DFT results

## amorphous InGaZnO_x (In/Ga/Zn molar ratio 1/4/1), Ga atom (bonded to 4 O at 1.84 to 1.89 Å), defect-free, melt-quenched sample 5
r²SCAN with semicore states results
remark: such values missed their lab check; a learned potential made the glass
quadrupole coupling C_Q of ⁷¹Ga: -13.9 MHz

## m-ZrO2, La_Zr-Cl_O pair, charge +1, spin 1/2, on the O site with 3 Zr at a mean 2.09 Å, about C1 symmetry, nucleus: Zr with 7 O at 2.06 to 2.26 Å, 2.26 Å from the atom with the most spin
DD-PBE0 on HSE06 geometries results
remark: this charge is never the stable one
quadrupole coupling eQVzz/h of ⁹¹Zr: -32.3 MHz
net spin on the atom (in its Voronoi cell): -0.006 electrons

## SnSSe-on-GaSe heterobilayer in the AbbA CbA stacking, SnSSe planes Se-Sn-S bottom to top, bottom-up stacking notation, uppercase anions, strained into a commensurate 1×1 cell
HSE06 on r²SCAN+rVV10 geometries results
remark: not checked against measurements
valence band maximum relative to the vacuum above (at 0.21 of the way from Γ to K): -6.551 eV
share of the valence band maximum on layer 1 from the bottom: 89 %
share of the valence band maximum on layer 2 from the bottom: 11 %
conduction band minimum relative to the vacuum above (at M): -5.206 eV
share of the conduction band minimum on layer 1 from the bottom: 3 %
share of the conduction band minimum on layer 2 from the bottom: 97 %

## amorphous InGaZnO_x (In/Ga/Zn molar ratio 3/2/1), 36 In atoms, defect-free, melt-quenched sample 5
r²SCAN with semicore states results
remark: such values missed their lab check, which had only other elements; a learned potential made the glass
mean size of the quadrupole coupling C_Q of ¹¹⁵In (over all): 236 MHz
mean size of the quadrupole coupling C_Q of ¹¹⁵In (over the 3 bonded to 4 O): 281 MHz
mean size of the quadrupole coupling C_Q of ¹¹⁵In (over the 7 bonded to 5 O): 288 MHz
mean size of the quadrupole coupling C_Q of ¹¹⁵In (over the 26 bonded to 6 O): 217 MHz

## β-Si3N4 in No. 176, Ti_Si-C_Si pair, charge +1, spin 1/2, about C1 symmetry, nucleus: N with 2 Si at 1.72 Å and 1 Ti at 1.88 Å, 2.77 Å from the atom with the most spin
r²SCAN on HSE06 geometries results
remark: in a test radical the isotropic part was over 25% off the all-electron value
isotropic ¹⁴N hyperfine coupling a: 9.28 MHz
axial ¹⁴N hyperfine coupling b (A∥ = a + 2b): 4.78 MHz

## O2* → 2 O* on CH2CHCH2-precovered Rh(211) (2.8 CH2CHCH2/nm²), in-plane cell area 1.07 nm²
rev-vdW-DF2 results
remark: this method missed its lab check on clean surfaces' barriers; any barrier to entering the layer is left out
energy of the transition state relative to the gas-phase reactant: -1.66 eV

## SiH4* + F* → SiH3* + HF* step on Si-terminated TaSi2(10-12) bearing a F precoverage of 15.7 atoms per nm², in-plane cell area 1.53 nm²
optB88-vdW//rev-vdW-DF2 results
remark: the same calculation in rev-vdW-DF2 missed its lab check on clean surfaces' barriers; the surface itself rearranges; the layer rearranges into a lower form than its reference; an adsorbed state may be short-lived; it may split as it lands; the layer rearranges into a higher form than its reference, and a lower one may exist; the layer has a lower arrangement that the search missed; the search may have missed a lower arrangement of the layer; may include a further rebuilding of the surface; a lower path, on which other bonds change too, may exist
activation barrier from the separately adsorbed reactants: 3.10 eV

## bare Al(111), Si atom (in SiH3; bonded to 3 H, and to Al of the surface) of the adsorbed product of the step SiH3(NiPr2) → SiH3* + NiPr2*, coverage 0.91 per nm²
r²SCAN on r²SCAN+rVV10 geometries results
remark: the product may have lower forms
Bader charge of Si (ground state): 1.38 e
Bader charge of Si (with the core hole, counting its charge): 0.78 e
adsorbate's gain of Bader electrons with the core hole (which overstates the charge transfer): 0.62

## O vacancy decorated with 2 H atoms in the interfacial region of SiO2 on the polar faces of GaN, N-face (000-1) GaN/a-SiO2 interface 2, 1.4 Å into the SiO2
r2SCAN results
remark: one site in one model; includes a wider rearrangement of the stack; not checked against measurements
passivation reaction energy (negative if exothermic) exchanging atoms with H2 molecules (Fermi level at mid-gap of GaN): 0.07 eV

## amorphous InGaZnO_x (In/Ga/Zn molar ratio 5/1/3), metal atom (of those within 4 Å) whose 1s level changes most at interstitial H (charge +1)
HSE06 ΔSCF on r²SCAN geometries results
remark: not checked against measurements; a learned potential made the glass; some sites aren't minima in HSE06; some sites include a lasting rearrangement of the glass
scatter (1σ) of the core-level In 3d binding-energy shift (over 14 sites where that is In): 0.24 eV
scatter (1σ) of the core-level Zn 2p binding-energy shift (over 8 sites where that is Zn): 0.15 eV

## α-Al2O3 in No. 167, La_Al-C_Al pair, charge -2, spin 1/2, about C1 symmetry, nucleus: La with 10 O at 2.13 to 3.09 Å and 1 C at 2.78 Å, part of the defect, 2.78 Å from the atom with the most spin
DD-PBE0 on HSE06 geometries results
net spin on the atom (in its Voronoi cell): 0.006 electrons

## Ir(CH2CHCH2)(CH2CHCH)* → Ir(CH2CHCH2)* + CH2CHCH* step on a mixed Al/Ir-terminated IrAl(110) slab carrying 5.9 co-adsorbed AlCl per nm², in-plane cell area 1.02 nm²
RPBE//rev-vdW-DF2 results
remark: this method puts whole depositions too far uphill; the layer rearranges into a higher form than its reference, and a lower one may exist; an adsorbed state may be short-lived
reaction energy (each species adsorbed separately): -2.56 eV

## a-Ga-Zn-O (cation ratio Ga:Zn = 5:1), O atom (of a hydroxyl; neighbours Ga at 1.92 Å (which has 5 O), Ga at 1.95 Å (4 O); H at 0.989 Å; 0.99 Å from the defect) at interstitial H (charge +1; as a hydroxyl; nearest metals Ga at 2.4 Å, Ga at 2.4 Å, Ga at 2.4 Å, Ga at 2.5 Å and Ga at 2.9 Å), convolved with a 1 eV broadening function, energies calibrated on the observed peak of ZnO
r²SCAN with a full core hole results
remark: not checked against measurements; a learned potential made the glass
peak cross-section of the O K-edge absorption (the only peak): 1.64 Mb

## unsupported (110) slab of rutile TiO2 (space group P42/mnm) containing 4 cation layers, 1 O per face swapped for 2 Cl each, both faces, 2×1 cell of area 38 Å²
HSE06 on r²SCAN+rVV10 geometries results
remark: this method missed its lab check; the k-mesh can miss a band edge
ionisation energy (from the bulk band edge, mean of both faces): 8.86 eV

## diamond cubic Si in No. 227, Cu_i-Ge_Si pair, charge 0, spin 1/2, about C2v symmetry, nucleus: Si with 3 Si at 2.35 to 2.38 Å, 1 Ge at 2.44 Å and 1 Cu at 2.45 Å, 2.45 Å from the atom with the most spin, mean of 2 alike
HSE06 results
remark: probably depends on the cell's size; the isotropic part lacks core polarization
isotropic ²⁹Si hyperfine coupling a: -24.0 MHz
axial ²⁹Si hyperfine coupling b (A∥ = a + 2b): 0.33 MHz

## sphalerite (ZnS), P_S defect, defect with full tetrahedral symmetry, q = -1
RPBE at r²SCAN's lattice results
mean distance from P to 4 Zn neighbours (for the defect's P, 64-site cell, one k-point): 2.264 Å